Computed values

Within r²SCAN+rVV10, a (11-1) slab of TcGa31Sn8Sb16Te7I in #8 (remark: may be polar) is found to have a surface energy of 0.63 J/m2.
Mg$_2$SI$_2$(0001) in No. 165 was studied in r²SCAN+rVV10, where its surface energy equals 0.10 J/m2.